First-principles data

Compound; Space group; Case; Functional; Result
Sn2CaO5; #63; temp. 300 K; r2SCAN meta-GGA; "median phonon mean free path for heat conduction 20 nm; median group velocity of heat-carrying phonons 2.7 km s⁻¹; median heat-carrier lifetime 5.9 ps"
magnesium hexafluorogermanate; #148; -; r2SCAN meta-GGA; constant-volume specific heat capacity at 298 K 0.741 J g⁻¹ K⁻¹
AuKSe; #63; -; r2SCAN and r2SCAN+rVV10; highest longitudinal-optic (LO) polar mode frequency 246 cm^-1
CuAg2PS4; #82; -; r2SCAN meta-GGA; "electronic dielectric constant 7.34; ε_ion 2.61; index of refraction 2.71; Δn 0.034; below-bandgap Fresnel reflectance 0.212; electronic polarisability 25.8 Å³ per formula unit"